First-principles data

1. Rh-Ga compound Rh3Ga (Pm-3m, #221), (111) facet, 10.9 Å thick: DFT-PBEsol electron work function 5.00 eV